- clean anatase-TiO2(101) slab, surface Ti atom (bonded to 5 O, and to O of the adsorbate; 0.8 Å below the adsorbate-free surface's top heavy atom) beside intact adsorbed O3, surface coverage 0.86 nm⁻²: r2SCAN+rVV10 d_min(Ti–O) 1.82 angstrom, maximum bond distance r_max(Ti–O) 2.04 angstrom, bond length between surface Ti and adsorbate O 2.33 angstrom